Computed values

Sr3Ge2P4 (space group P21/c)
functional: r2SCAN+rVV10
rms vibrational amplitude of strontium along a single axis at T = 298 K: 0.097 angstrom
rms vibrational amplitude of germanium along a single axis at T = 298 K: 0.083 angstrom
rms vibrational amplitude of phosphorus along a single axis at T = 298 K: 0.090 angstrom